DFT results

B at an interstitial site in the Σ9(114)[1-10] symmetric tilt grain boundary of bcc W, boron at an areal density of one atom per 0.21 nm² of interface, tensile loading normal to the interface at 0 K, no transverse strain allowed, 34-site bicrystal with a minimum width of 4.5 Å and interfaces 13 Å apart / RPBE (remark: not checked against measurements) / relative change in ideal tensile strength σ_max from the clean-boundary value 36.6 %
Ge in place of Cu at a Σ5 symmetric tilt grain boundary in FCC Cu (boundary plane (210), tilt axis [001]), germanium at an areal density of one atom per 0.14 nm² of interface, tensile loading normal to the interface at 0 K, no transverse strain allowed, 30-site bicrystal with a minimum width of 3.6 Å and interfaces 12 Å apart / r²SCAN (remark: not checked against measurements) / relative change in ideal tensile strength σ_max from the clean-boundary value -27.9 %
interstitial H at the Σ9 (114)[1-10] symmetric tilt grain boundary in bcc Mo, one H atom per 0.21 nm² of boundary, pulled along its normal at 0 K with the lateral lattice held, 36-site bicrystal 4.5 Å across at its narrowest with boundaries 14 Å apart / r²SCAN (remark: not checked against measurements; too small to tell from the scatter between runs) / relative change in ideal tensile strength σ_max from the clean-boundary value 1.7 %